Calculated properties

Li5Ni3Ga4 (No. 164) by r2SCAN -> crystal density 5.46 g cm⁻³, energy relative to competing phases 3 meV/atom, atomisation energy per atom 3.10 eV per atom, density of states at the Fermi energy 0.37 per eV per atom
Ba3Fe4Ni2As6 (No. 12) by r2SCAN -> crystal density 6.39 g cm⁻³, energy relative to competing phases 4 meV/atom, atomisation energy per atom 4.12 eV per atom, density of states at the Fermi energy 0.37 per eV per atom
Ti4Se5 (P-1) by r2SCAN -> crystal density 5.45 g cm⁻³, energy relative to competing phases 103 meV/atom, atomisation energy per atom 4.73 eV per atom
half-Heusler LiZnSb by r2SCAN -> crystal density 5.05 g cm⁻³, energy relative to competing phases 10 meV/atom, atomisation energy per atom 2.31 eV per atom [experiment: LiZnSb (GaGeLi type, P63mc): density = 5.222 g/cm³]